Calculated properties

zinc hafnium tin oxide (Zn4Hf3SnO12) (P-1, no. 2) was studied in MACE-MPA-0 (machine-learned potential) (remark: doubtful: the cell and its end members may not have kept one structure), where its energy of mixing from ZnHfO3 and ZnSnO3 in the Pnma structure equals 1.303 meV/atom.